DFT results

Cd<sub>3</sub>Sn<sub>2</sub>PbAs<sub>3</sub>Sb<sub>3</sub> (#8) was studied in PET-OMat-S (machine-learned potential), where its K<sub>0</sub> equals 35 GPa.

Within DFT-PBEsol, the (11-20) facet of PbSnO<sub>3</sub> (lead metastannate) (#167) (5.8-Å-thick slab) is found to have an ionization potential of 4.85 eV.

Within PET-OMat-S (machine-learned potential), La<sub>6</sub>Ru<sub>6</sub>ZnCd<sub>2</sub> (#71) is found to have an atomic volume of 23.1 Å³/atom.

In<sub>5</sub>CP<sub>3</sub>N (#8) was studied in DFT-PBEsol, where its formation energy from the elements equals 0.40 eV/atom.

Within r2SCAN+rVV10, a phosphorus-on-sulfur substitution (P<sub>S</sub>) (site 4 of 4) in a sheet of ordered Hf<sub>0.75</sub>Ti<sub>0.25</sub>SSe (1 out of 12) (remark: doubtful) is found to have a WF of 6.27 eV.

A gallium-on-aluminum substitution (Ga<sub>Al</sub>) (12-fold site) in Al<sub>3</sub>C (#166) (1 out of 21) was studied in DFT-r2SCAN, where its substitution energy E<sub>sub</sub> equals -0.12 eV.

Within DFT (LDA), Fe<sub>2</sub>IrRh<sub>3</sub>Pt<sub>3</sub> (#8) (remark: not the ground state) is found to have a net magnetization of 0.64 μ_B/atom.

Within N12, a neutral P vacancy (6-fold site) in ZrRu6P4 (P-6m2) (33-atom cell) is found to have a density of states N(E) averaged over approximately E<sub>F</sub> ± 0.4 eV of 0.531 states/eV per atom.

GeCr<sub>2</sub>VSe<sub>4</sub>S<sub>2</sub> (#1) was studied in BEEF-vdW (remark: doubtful: it includes the strain energy of another functional's geometry), where its E<sub>mix</sub> (ref. GeCr<sub>2</sub>VSe<sub>6</sub> and GeCr<sub>2</sub>VS<sub>6</sub>, both R3) equals 13.58 meV atom⁻¹.

Within DFT-r2SCAN, the (010) facet of V<sub>5</sub>Ni (#65) (18.1-Å-thick slab) is found to have a surface formation energy of 3.13 J m-2.

Ru<sub>4</sub>Co (#166) was studied in DFT-PBEsol, where its formation energy from the elements equals 0.16 eV/atom.

Cs2TeCl4Br2 (I4/mmm) was studied in DFT-HSE06, where its lattice parameter a equals 7.776 Å, its c lattice constant equals 10.79 Å, its ρ equals 3.537 g cm⁻³, its average nearest-neighbor distance equals 2.872 Å and its average distance d<sub>avg</sub> from Cs to the 12 nearest atoms equals 3.868 Å.